Simulation summary

Task: estimate the r²SCAN result for AlN (wurtzite), Er content 25% of cation sites (zero stress, one Al$_{36}$Er$_{12}$N$_{48}$ special quasirandom structure (SQS)) (remark: the same calculation in HSE06 missed its lab check; 4f levels left out).
Answer: calculated VBM–CBM gap (counting any defect levels) 3.57 eV

Q: What does HSE06 on r²SCAN+rVV10 geometries give for perovskite SrTiO3 ((110) film at 0% biaxial strain, space group R3c) (remark: not checked against measurements; its symmetry isn't settled)?
A: The calculated VBM–CBM gap is 3.51 eV.

Q: What does LDA give for ZrO$_2$:Lu (12.5 cat%) in the monoclinic P21/c phase with compensating V_O on 3.12% of sites (zero stress, one Zr$_{28}$Lu$_4$O$_{62}$ special quasirandom structure (SQS)) (remark: not checked against measurements)?
A: The calculated VBM–CBM gap (counting any defect levels) is 3.36 eV.

Q: What does LDA give for a 5-layer stack of BN in Ab Ba Cb Ba Ab stacking (stacking notation starts at the bottom, capitals mark anions) (remark: not checked against measurements)?
A: The calculated VBM–CBM gap is 4.04 eV.